[r2SCAN] single N-for-O substitution in amorphous-phase InGaZnO4, charge -1, as a nitride ion, with N bonded to Ga at 1.93 Å, Ga at 1.98 Å, Zn at 1.99 Å, In at 2.19 Å (remark: a learned potential made the glass): harmonic wavenumber of the highest localised defect vibration (host immobilised) = 641 1/cm, net Bader charge of that nitrogen atom = -1.56 e
[DD-PBE0 on HSE06 geometries] alpha-quartz SiO2 (P3221), C on O's site next to Ga on Si's site, charge 0, spin 1/2, about C1 symmetry, nucleus: Ga with 2 O at 1.75 to 1.77 Å and 1 C at 1.89 Å, part of the defect, 1.89 Å from the atom with the most spin (remark: the isotropic part lacks core polarization): ⁶⁹Ga isotropic hyperfine coupling = -272 MHz, Ga-69 dipolar hyperfine constant A_dip (A∥ = A_iso + 2A_dip) = 6.05 MHz